Compound; Space group; Method; Result
HfO2: polar orthorhombic HfO2 with 1 N, 1 Zr and 3 H added, and 1 Hf and 1 O removed, in charge state +2, structure 4a4cb0; -; PBEsol; E − E_initial -0.12 eV
Zn₂YCsSe₄; C2/m, monoclinic; r2SCAN+rVV10; enthalpy of formation -1.39 eV atom⁻¹